First-principles data

Q: What does Boltzmann equation in r2SCAN give for Mg2Cd3TeS4 [Cmc21] (temperature: 300)?
A: The r2SCAN BTE lattice thermal conductivity at room temperature, averaged over x, y and z is 3.20 W/(m K), the κ_lat along the lowest-conductivity axis (T = 300 K, BTE, r²SCAN) is 2.53 W/(m K), the max/min LTC anisotropy at room temperature (DFT-r2SCAN + BTE) is 1.62, the r2SCAN Boltzmann-equation mean phonon linewidth relative to frequency at room temperature is 1.56 % and the r2SCAN BTE coherent share of κ_lat at room temperature is 4.36 %.

Task: estimate the Boltzmann equation in r2SCAN result for ZrSnO4 [P2/c] (temperature: 300).
Answer: r2SCAN BTE lattice thermal conductivity at room temperature, averaged over x, y and z 12.48 W/(m K), κ_lat along the lowest-conductivity axis (T = 300 K, BTE, r²SCAN) 10.37 W/(m K), max/min LTC anisotropy at room temperature (DFT-r2SCAN + BTE) 1.36, mean fractional phonon linewidth ⟨Γ/ω⟩ at room temperature from r²SCAN 1.3 % and proportion of the phonon thermal conductivity due to interband tunnelling at room temperature in r2SCAN 3.06 %